{"compound": "Rb2Au6SnPb", "space_group": "R3m", "method": "LAK", "remark": "doubtful: it includes the strain energy of another functional's geometry", "formation energy [eV/atom]": -0.35}